Computed values

Calculations on ScAsS [P4/nmm] with hybrid DFT (HSE06) yield a calculated VBM–CBM gap of 0.0 eV.
With hybrid DFT (HSE06), we obtain for PtPdAgZn [Pmmm] an average volume per atom of 15 Å^3/atom.
Calculations on Cd5SSe3Te [R3m] with GW (G0W0 from r²SCAN) yield a calculated direct gap Eg,dir of 0.881 eV.
With hybrid DFT (HSE06), we obtain for orthorhombic GeSi2 [Imma] (at 4 gigapascals) a calculated direct gap Eg,dir of 1.510 eV.
Calculations on GaAl2As3 [C2221] with PET-OMAD-S (machine-learned potential) yield a bulk elastic modulus of 66 GPa.
Calculations on ZrRhSi [Pnma] with DFT (PBEsol) yield a bulk elastic modulus of 195 GPa.
With SevenNet-l3i5+D3(BJ) (machine-learned potential), we obtain for trigonal Mg2CdHgTe4 [P3m1] ((0001)-plane biaxial strain: +1%) an average volume per atom of 34 Å^3/atom.
Calculations on tetragonal SrIrFeB2 [I-4m2] with r²SCAN+rVV10 yield a magnetic moment of 0.2 μB per atom.
Calculations on tetragonal Al3NP2 [P-4m2] (uniaxial ε_[001] = +3%, ε⊥ = 0) with hybrid DFT (HSE06) yield a calculated direct gap Eg,dir of 1.047 eV.
Calculations on triclinic Sb3AsO4F4 [P1] with DD-RSH-CAM yield a calculated VBM–CBM gap of 6.0 eV.
Calculations on tetragonal AgInCl4 [I-4] with DFT (r2SCAN) yield a lattice parameter c of 11.51 angstrom, a volumetric mass density of 3.324 g/cm³, a nearest-neighbor distance averaged over all atoms of 2.419 angstrom, a minimum first-shell distance around In of 2.385 angstrom and a maximum first-shell In–neighbour separation r_max of 2.385 angstrom.
With DFT (PBEsol), we obtain for PbMnF6 [R-3] a volumetric mass density of 5.109 g/cm³, a nearest-neighbor distance averaged over all atoms of 1.891 angstrom, an a-axis lattice constant of 5.373 angstrom, a lattice parameter c of 14.67 angstrom and a Mn-site bond length averaged over the 6 nearest neighbours of 1.811 angstrom.